DFT results

Ba3Lu2O7 (I4/mmm), +2% biaxial strain in the (110) plane | DFT-PBEsol | mean atomic volume: 16.7 Å^3/atom
antiperovskite La3InO (Pm-3m), +2.25% uniaxial strain along [110] | r2SCAN+D4 | mean atomic volume: 26.4 Å^3/atom
half-Heusler lithium zinc arsenide (F4̄3m) | DFT-PBEsol | mean atomic volume: 17.0 Å^3/atom
Ga₂Ag₂STe₃ (C2), 1.5 GPa | HISS+SOC | mean atomic volume: 27.2 Å^3/atom
Ba₂Cs₂AsSb (P4mm) | PET-OMAD-S+D3(BJ) (machine-learned potential) | mean atomic volume: 43.8 Å^3/atom
Bi₅Ti₂S₁₂ (C2/m) | DFT-r2SCAN | mean atomic volume: 24.2 Å^3/atom
Hg₂Cd₃Se₅ (I4̄m2), +2% uniaxial strain parallel to [100] | DFT-PBEsol | mean atomic volume: 28.6 Å^3/atom
beryllium telluride (BeTe) (R3̄m) | rev-vdW-DF2 | mean atomic volume: 23.3 Å^3/atom